oxygen vacancy near the HfO2/GaN(0001) interface, interface 1 between GaN (Ga face, (0001)) and amorphous HfO2, 0.8 Å into the HfO2, mixed site with 1 Ga and 2 Hf neighbours by HSE06 (remark: one site in one model; includes a wider rearrangement of the stack; not converged with the cell's size; a lower structure may be missing; this method missed its lab check) => transition level above valence band of GaN (+2/0) 2.02 eV, transition level below conduction band of GaN (+2/0) 1.19 eV, transition level above valence band of amorphous HfO2 (+2/0) 3.02 eV, transition level below conduction band of amorphous HfO2 (+2/0) 2.53 eV
rutile GeO2 (P42/mnm), Fe_Ge center, charge +1, spin 3/2, about D2h symmetry, nucleus: Ge with 6 O at 1.87 to 1.97 Å, 3.47 Å from the atom with the most spin, mean of 4 alike by HSE06 (remark: the isotropic part lacks core polarization) => isotropic ⁷³Ge hyperfine coupling a -0.74 MHz, axial ⁷³Ge hyperfine coupling b (A∥ = a + 2b) -0.08 MHz
GaN(10-10), with one F on each top Ga and one H on each top N, C atom (in C8H25HfN4; bonded to 3 H and N; one of 8 alike) of reacted Hf(NMe2)4 (turned into C8H25HfN4 (with H from the slab, on F)), surface concentration Γ = 1.01 nm⁻² by HSE06 ΔSCF on r2SCAN+rVV10 geometries (remark: not checked against measurements; other products may be lower) => core-level C 1s binding-energy shift (relative to C bonded to 3 H and N in gaseous Hf(NMe2)4, a mean over 8 such atoms) 0.46 eV
amorphous phase of In-Ga-Zn-O with 3:1:1 cation stoichiometry, O atom (bonded to 2 In and 2 Ga; 3.63 Å from the defect) at interstitial H (charge -1; as H on metal; nearest metals In at 1.8 Å, In at 2.0 Å, Ga at 3.2 Å, Zn at 3.3 Å and Ga at 3.5 Å) by r²SCAN (remark: not checked against measurements; a learned potential made the glass; usually not the lowest form at this charge; without the cell's charged background, about 0.2 eV higher per unit of positive charge; with the core hole its sign may differ) => initial-state O 1s binding-energy shift (relative to its element's mean in the defect-free film) 0.94 eV, initial-state O 1s binding-energy shift (relative to the same atom without the defect) -0.01 eV